{"compound": "Zn2Hg4Se3S3", "space_group": "P1, #1", "system": "in the Cd2Hg4Se3S3 lattice", "method": "GGA-PBEsol", "remark": "without LO-TO splitting", "top optical phonon [cm⁻¹]": 259}